Compound, Case, Method, Remark, Result
"amorphous Si₃N₄ film surface with NH₂ and NH site densities of 4.3 and 4.3 nm⁻², respectively", "reaction N-H* + Mo(NMe2)4 → N-Mo(NMe2)3* + HNMe2 (Mo(NMe2)4 = tetrakis(dimethylamido)molybdenum) at a full inhibitor layer of acetic acid (bound by AcOH + NH2* → C2H3O2* + NH3; 4.3 per nm²), less one molecule per cell,, simulation cell cross-section 1.16 nm²", r²SCAN+rVV10, one patch of a glass that a learned potential made; the slab has a lower form, atoms-in-molecules (AIM) charge of the reacting H atom at the transition state 0.49 e; atoms-in-molecules (AIM) charge of the reacting Mo atom at the transition state 1.98 e
α-cristobalite SiO2(101) with 4.9 single silanols per nm², "reaction O-H* + VOCl3 → O-VOCl2* + HCl (first ligand exchange), 1.63 nm² cell", r²SCAN+rVV10, -, Bader partial charge of the reacting hydrogen atom at the transition state 0.62 e; Bader partial charge of the reacting vanadium atom at the transition state 2.09 e; Bader partial charge of the reacting chlorine atom at the transition state -0.69 e
amorphous TiO₂ with 4.1 OH/nm², "reaction O-H* + Mo(NtBu)2(NMe2)2 → O-Mo(NtBu)(NHtBu)(NMe2)2* (Mo(NtBu)2(NMe2)2 = bis(tert-butylimido)bis(dimethylamido)molybdenum), simulation cell cross-section 1.46 nm²", r²SCAN+rVV10, one patch of a glass that a learned potential made, atoms-in-molecules (AIM) charge of the reacting H atom at the transition state 0.57 e; atoms-in-molecules (AIM) charge of the reacting Mo atom at the transition state 2.34 e; atoms-in-molecules (AIM) charge of the reacting N atom at the transition state -1.17 e
amorphous HfO₂ with 6.7 OH/nm², "reaction O-H* + Hf(OtBu)4 → O-Hf(OtBu)3* + tBuOH (Hf(OtBu)4 = tetrakis(tert-butoxo)hafnium) at a full inhibitor layer of (dimethylamino)trimethylsilane (bound by SiMe3(NMe2) + H* → SiC3H9* + C2H7N; 2.5 per nm²), simulation cell cross-section 1.19 nm²", r²SCAN+rVV10, "a surface atom is drawn up, over an unknown barrier; one patch of a glass that a learned potential made", atoms-in-molecules (AIM) charge of the reacting H atom at the transition state 0.61 e; atoms-in-molecules (AIM) charge of the reacting Hf atom at the transition state 2.68 e
amorphous Al₂O₃ with 7.2 OH/nm², "reaction [C4H9O3P]H* + MoO2Cl2 → [C4H9O3P]MoOCl2(OH)* at a full inhibitor layer of butylphosphonic acid (bound by BuPO3H2 + OH* → PC4H10O3* + H2O; 5.4 per nm²), simulation cell cross-section 1.11 nm²", r²SCAN+rVV10, an unconfirmed saddle; one patch of a glass that a learned potential made; the reference layer relaxed to a lower form; the slab has a lower form, atoms-in-molecules (AIM) charge of the reacting H atom at the transition state 0.66 e; atoms-in-molecules (AIM) charge of the reacting Mo atom at the transition state 2.54 e
Cu(111) (clean surface), "reaction C2H5* → C2H4 + H* at a full inhibitor layer of iodoethane (bound by EtI → C2H5* + I*; 2.7 per nm²), simulation cell cross-section 1.48 nm²", r²SCAN+rVV10, -, atoms-in-molecules (AIM) charge of the reacting H atom at the transition state -0.15 e
"hydroxylated monoclinic ZrO2(-111), with 4.5 bridging OH per nm²", "reaction O-H* + Hf(NMe2)4 → O-Hf(NMe2)3* + HNMe2 (Hf(NMe2)4 = tetrakis(dimethylamido)hafnium) at a full inhibitor layer of aniline (bound by aniline + OH* → C6H6N* + H2O; 2.3 per nm²), 1.33 nm² cell", r²SCAN+rVV10, -, atoms-in-molecules (AIM) charge of the reacting H atom at the transition state 0.57 e; atoms-in-molecules (AIM) charge of the reacting Hf atom at the transition state 2.48 e; atoms-in-molecules (AIM) charge of the reacting N atom at the transition state -1.26 e
Mo(110) (clean surface), "reaction MoCp2H2 → MoH(C5H5)2* + H* (MoCp2H2 = bis(cyclopentadienyl)dihydridomolybdenum), simulation cell cross-section 1.12 nm²", r²SCAN+rVV10, the saddle may be that of another motion, atoms-in-molecules (AIM) charge of the reacting H atom at the transition state -0.46 e